Simulation summary

1. reaction Ru(Me-amd)2(CO)2* → Ru(CH3NC(CH2)NCH3)(Me-amd)(CO)2* + H* on Ru(10-11), Me-amd: N,N'-dimethylacetamidinate: harmonic transition-state theory on RPBE//rev-vdW-DF2 log10 of the forward rate constant in s⁻¹ at 200 °C 10.4, log10 of the forward rate constant in s⁻¹ at 300 °C 10.9, log10 of the forward rate constant in s⁻¹ at 400 °C 11.3, log₁₀(k_−1/s⁻¹), reverse step, per site with θ = 1 for each reacting adsorbate, T = 300 °C 10.0, common logarithm of the reaction probability per molecule striking the surface from the gas at 300 °C -2.6
2. gas-phase reaction GeHI3 → GeHI2 + I: a collision-limit estimate on ωB97M-V//PBE0-D3(BJ) (remark: not checked against measurements) upper-limit estimate of log10(k_∞ / s⁻¹) at T = 200 °C -8.0, upper-limit estimate of log10(k_∞ / s⁻¹) at T = 300 °C -3.5, upper-limit estimate of log10(k_∞ / s⁻¹) at T = 400 °C -0.4